DFT results

[r²SCAN] Sn4As3 (R-3m): volumetric mass density = 6.53 g cm⁻³, formation energy with respect to competing phases = 14 meV atom⁻¹, cohesive energy per atom = 3.15 eV atom⁻¹, DOS at E_F = 0.28 per eV per atom